## BiSb3S3Te3, Mg substituting for Sb (site 2 of 3) in a sheet, 1 in 6
LAK results
calculated largest spacing between adjacent energy levels near the Fermi level: 1.001 eV
calculated E_gap (HOMO-LUMO): 0.000 eV

## HfPtSi2 (Pmn21), (100) surface, 4.1 Å film
DFT (PBE) results
work function φ: 4.48 eV

## monoclinic zinc metavanadate (C2), neutral interstitial H (Hᵢ), 36-atom simulation cell
DFT (PBE) results
M_tot per cell: 1 Bohr magnetons

## BaPtSi, (001) film, about 10 Å thick (on the ordered crystal's own axes), with Ge for the outermost Pt
DFT (PBEsol) results
work function φ: 3.17 eV